Calculated properties

formula & symmetry & system & functional & remark & result \\
\hline
cation-codoped polar orthorhombic HfO2 containing Al (3.12% of cation sites) and Nb (3.12% of cation sites) & - & zero stress, single Hf30AlNbO64 SQS, homogeneous polarization switching via the tetragonal phase & DFT (PBEsol) & the same calculation in r2SCAN+rVV10 missed its lab check; the tetragonal structure is distorted; real films switch at far lower fields & forward intrinsic coercive field (maximum-slope estimate from the switching path) 16.2 MV/cm; intrinsic coercive field from the maximum slope of the switching path, backward 16.1 MV/cm \\
otherwise clean Si(111)-(2×2) with adatoms & - & reaction Br* + H* → HBr(g) (recombinative desorption) at an adatom and the nearest rest atom (Si-Br and Ge-H), A = 1.54 nm² per surface cell & r2SCAN+rVV10 & the saddle may be that of another motion & d(Br–H) at the TS (bond formed) 1.52 Å; TS bond length of the Ge–H bond that is cleaved 2.08 Å; TS bond length of the Si–Br bond that is cleaved 3.85 Å; lower bound on the imaginary vibrational wavenumber of the transition state 15 cm^-1 \\
an isolated pair of neutral F and Ga atoms & - & lowest electronic state found, positive if the Ga end is positive & scalar-relativistic r2SCAN & - & dipole moment at R = 0.45 Å 2.93 D; dipole moment at R = 0.5 Å 3.33 D; dipole moment at R = 0.6 Å -3.28 D; dipole moment at R = 0.7 Å -2.97 D; dipole moment at R = 0.8 Å -3.44 D; dipole moment at R = 0.9 Å -3.20 D \\
an antiparallel bilayer of ZrSe2 in AbC AcB stacking & - & at -4% biaxial strain, sites lettered from the bottom, anions in capitals & HSE06 on r2SCAN+rVV10 geometries & not checked against measurements & theoretical VBM–CBM gap 0.49 eV \\
gas-phase reaction HfCp2Cl2 + cyclo[NHSiH2NHSiH2] → Hf(NHSiH2NHSiH2Cl)Cp2Cl & - & second reactant: a molecular model of a silazane ring of two Si; surface modeled: silicon nitride & PBE0-D3(BJ)//ωB97X-D3(BJ) & not checked against measurements; a structure keeps a stray imaginary mode & heat of reaction ΔH at 298 K -63.1 kJ/mol \\
Sn-site Ge in free-standing 1T-SnSe2 single layer & - & - & r2SCAN+rVV10 & the carrier is lower when delocalised; one charge is never the lowest in HSE06 (negative U); such values missed their lab check & charge-state transition level (+2/+1) referenced to the VBM 0.16 eV; charge-state transition level (+2/+1) under the CBM 0.95 eV; absolute (+2/+1) transition level (vacuum level = 0) -6.18 eV \\
amorphous In-Ga-Zn oxide (In:Ga:Zn = 3:1:2) & - & O atom (bonded to 2 In and 2 Zn; 2.94 Å from the defect) at interstitial H (charge -1; as H on metal; nearest metals In at 1.7 Å, Zn at 2.4 Å, Zn at 2.4 Å, Zn at 2.5 Å and In at 2.8 Å) & LAK on r2SCAN geometries & such values missed their lab check; a learned potential made the glass; usually not the lowest form at this charge & ¹⁷O quadrupole coupling constant (C_Q) 1.33 MHz \\
amorphous InGaZnO4 generated with a cooling rate of 270 K/ps & - & O atom (bonded to 1 In, 1 Ga and 2 Zn at 1.93 to 2.11 Å), quenched sample no. 1, free of defects & r2SCAN meta-GGA & such values missed their lab check; a learned potential made the glass & ¹⁷O quadrupole coupling constant (C_Q) -1.86 MHz; quadrupolar asymmetry 0.57 \\
isolated slab with 6 metal-atom layers built from bulk P21/c ZrO2 in the (010) orientation & - & double-sided H2O adsorption, 1 per side per 27 Å² cell & r2SCAN+rVV10 & not checked against measurements; sensitive to the arrangement of H & separation of cation layers 1 and 2 (layer 1 at the face with the higher vacuum level) 2.613 Å; separation of cation layers 2 and 3 (layer 1 at the face with the higher vacuum level) 2.625 Å; separation of cation layers 3 and 4 (layer 1 at the face with the higher vacuum level) 2.612 Å; separation of cation layers 4 and 5 (layer 1 at the face with the higher vacuum level) 2.623 Å; separation of cation layers 5 and 6 (layer 1 at the face with the higher vacuum level) 2.617 Å \\
otherwise H-covered Si(001) with a (2×1) reconstruction & - & reaction AsH2* + H* → AsH* + H2(g) (elimination from an adsorbed fragment; the group's H leaves with the other site's H) at neighbouring atoms of two dimers in one row (Si-AsH2 and Si-H), A = 2.36 nm² per surface cell & r2SCAN+rVV10 & its electronic state is in doubt; the saddle may be that of another motion & TS distance between the two H atoms that become bonded 0.76 Å; TS bond length of the As–H bond that is cleaved 2.69 Å; TS bond length of the Si–H bond that is cleaved 2.67 Å; lower bound on the imaginary vibrational wavenumber of the transition state 96 cm^-1 \\
clean Ru(0001) surface & - & surface Ru atom (bonded to 9 Ru, and to Mo of the adsorbate; 0.1 Å below the adsorbate-free surface's top heavy atom) beside intact adsorbed MoO2Cl2, at a coverage of 0.99/nm² & PBEsol ΔSCF on r2SCAN+rVV10 geometries & its lab check passed, but had no case like this; partly dissociated, with a bond stretched by over 18%; at best metastable, as a reacted form is lower & Fermi-referenced Ru 3d5/2 XPS binding energy calibrated to a single measured peak 279.73 eV; XPS chemical shift of Ru 3d5/2 from the substrate component -0.26 eV \\
amorphous InGaO_x (In/Ga = 1/1) & - & O atom (bonded to 3 Ga; 2.53 Å from the defect) at an O vacancy holding two H (charge +2; as one H on metal and a hydroxyl; the missing O was bonded to 1 In and 2 Ga; nearest metals Ga at 1.6 Å, In at 2.1 Å, Ga at 2.7 Å, Ga at 3.0 Å and In at 3.2 Å) & r2SCAN meta-GGA & not checked against measurements; a learned potential made the glass; without the cell's charged background, about 0.2 eV higher per unit of positive charge; with the core hole its sign may differ & initial-state O 1s core-level shift (CLS) from the mean O binding energy in the defect-free film 0.00 eV; initial-state chemical shift of the O 1s XPS binding energy from the same atom's defect-free value 0.25 eV \\
one Zr atom on free-standing monolayer 1H-MoS2 with a vacancy of one Mo and three of its S neighbours (cut from the upper face) & - & where it lands from above & r2SCAN+rVV10 & this method missed its lab check & atom height above the monolayer mid-plane -0.10 Å \\
hydroxylated α-Al2O3(0001), with 15.3 bridging OH per nm² & - & band of the bend of OH bonded to two Al (the highest in wavenumber of 3 such; 4 modes per cell) at the reacting site before the step O-H* + O-HfCl3* → (O)2HfCl2* + HCl (earlier: HfCl4 binds at O-H and loses Cl as HCl), 1.4 nm² cell & r2SCAN+rVV10 & not checked against measurements & IIR per cell (E ⊥ surface) 54 km/mol \\
an O vacancy with added H near the interface of amorphous Al2O3 on amorphous InGaZnO4 & - & 2.4 Å into the amorphous InGaZnO4 from interface 1 & r2SCAN meta-GGA & one site in one model; a nearby site is lower; a lower state of another sort isn't counted; a lower structure may be missing; the passivant doesn't stay bonded at the defect; includes a wider rearrangement of the stack; not checked against measurements & EB, positive when bound, relative to interstitial H 4.7 Å deep in amorphous InGaZnO4, EF = E_VBM of amorphous InGaZnO4 0.00 eV; H dissociation energy to interstitial H 4.7 Å into a-InGaZnO4, EF at mid-gap of a-InGaZnO4 0.00 eV; binding energy versus interstitial H 4.7 Å into amorphous InGaZnO4, positive if bound, n-type limit with EF at the a-InGaZnO4 CBM 0.00 eV \\
glassy HfAl2O5 & - & reaction Al-O + NH3 → Al-NH2 + H-O of one molecule with one Al-O bond, for one 1.8 Å Al–O bond chosen for its low-energy transition state, attacked Al coordinated by 4 O, leaving O by 3 Al, Al–O–Al angles 120° and 131° to that bond & transition-state theory on r2SCAN+rVV10 & not checked against measurements; a learned potential made the glass; other bonds change too; includes the molecule's move from another atom, where it may react more easily; no tunnelling or back reaction & log10 of the attempt frequency in s⁻¹ at 25 °C, including the zero-point energy factor 15.4; log10 of the attempt frequency in s⁻¹ at 400 °C, including the zero-point energy factor 14.1; log10 of the attempt frequency in s⁻¹ at 900 °C, including the zero-point energy factor 13.8 \\
amorphous InZnO_x (In/Zn = 1/5) & - & In atom (bonded to 5 O; 2.94 Å from the defect) at an O vacancy holding two H (charge +2; as one H on metal and a hydroxyl; the missing O was bonded to 1 In and 3 Zn; nearest metals Zn at 1.9 Å, Zn at 2.2 Å, In at 2.3 Å, Zn at 2.8 Å and Zn at 3.1 Å) & r2SCAN meta-GGA & not checked against measurements; a learned potential made the glass; without the cell's charged background, about 0.2 eV higher per unit of positive charge; with the core hole its sign may differ & initial-state In 1s core-level shift (CLS) from the mean In binding energy in the defect-free film -0.06 eV; initial-state chemical shift of the In 1s XPS binding energy from the same atom's defect-free value 0.10 eV \\
rutile GeO2 & - & Ru interstitial defect, optimal growth conditions for doping, Ru at 0 eV on a chemical-potential scale where the pure element is 0 & r2SCAN with HSE06 band edges + a polaron self-interaction correction & a lower state may be missing; not checked against measurements & E_f(q = +1, EF = E_VBM) 4.03 eV \\
gaseous CF2Cl2 & - & name: dichlorodifluoromethane & PBE0-D3(BJ)//ωB97X-D3(BJ) & not checked against measurements & adiabatic electron affinity (AEA) with a strongly stretched anion geometry 0.73 eV; vertical electron detachment energy of the strongly stretched anion 3.06 eV \\
W & Im-3m & Ag on W's site & DFT (PBEsol) & this method missed its lab check & relaxation volume 0.9 Å³; strain derivative of the formation energy under tensile biaxial strain in the (110) plane -21 meV/%; formation energy change per unit tensile strain under [100] uniaxial stress -8 meV/% \\
gas-phase reaction La(NHMe)3 → La(NHMe)2 + NHMe & - & - & ωB97M-V//PBE0-D3(BJ) & not checked against measurements & enthalpy of bond dissociation at 298 K 364.3 kJ/mol; Gibbs free energy change of the reaction at 298 K and 1 bar 311 kJ/mol; Gibbs free energy change of the reaction at 500 K and 1 bar 273 kJ/mol; Gibbs free energy change of the reaction at 700 K and 1 bar 235 kJ/mol \\
tetragonal polymorph of ZrO2 (P42/nmc) with carbon replacing 3.12% of the host cations & - & zero stress, one Zr31CO64 special quasirandom structure (SQS) & r2SCAN+rVV10 & this method missed its lab check; the cell is held, and may deform if free & mean static relative permittivity at constant strain 45.3; lowest principal static κ at fixed strain 20.6; intermediate principal value of the clamped static dielectric tensor 49.1; largest principal static dielectric constant at fixed strain 66.3 \\
gaseous TaOF3 & - & - & PBE0-D3(BJ) & - & coordination bond length Ta-O, central atom to ligand 1.701 Å; coordination bond length Ta-F, central atom to ligand 1.859 Å; IAO atomic charge at the Ta centre 2.04 e; Bader partial charge on the Ta centre 2.97 e \\
amorphous In-Ga-Zn-O (In:Ga:Zn = 1:1:4) & - & O atom (bonded to 1 In and 3 Zn; 3.52 Å from the defect) at an O vacancy (charge +2; the missing O was bonded to 1 In and 3 Zn; nearest metals In at 2.0 Å, Zn at 2.4 Å, Zn at 2.4 Å, Zn at 2.5 Å and Zn at 3.1 Å) & HSE06 on r2SCAN geometries & such values missed their lab check; a learned potential made the glass & ¹⁷O quadrupole coupling constant (C_Q) 1.40 MHz \\